Computed values

Calculations on gaseous Y(dmap)3 (dmap: 1-dimethylamino-2-propoxo) with PBE0-D3(BJ) yield a shortest Y-O distance, centre to ligand of 2.119 angstrom, a maximum centre–ligand Y–O bond distance of 2.143 angstrom, a shortest Y-N distance, centre to ligand of 2.513 angstrom, a maximum centre–ligand Y–N bond distance of 2.670 angstrom, a q(Y) of the central atom, IAO of 1.29 e and a QTAIM charge on the central Y of 2.21 e.